First-principles data

Formula & Space group & Case & Functional & Remark & Result \\
\hline
diamond cubic Si & Fd-3m & Cl on Si's site, net spin 0 μB at charge +1 and 1 μB at charge 0 & DFT (r2SCAN) & the spin is unsure; may be a broken-symmetry spin state & mass-weighted atomic displacement between the relaxed +1 and 0 charge states 2.66 amu^½ Å; peak atomic displacement for the +1/0 charge-state pair 0.37 angstrom \\
monoclinic HfO2 & P21/c & Ag on Hf's site, net spin 0 μB at charge -1 and 1 μB at charge -2 & DD-r2SCAN & - & mass-weighted atomic displacement between the relaxed -1 and -2 charge states 3.39 amu^½ Å; peak atomic displacement for the -1/-2 charge-state pair 0.26 angstrom \\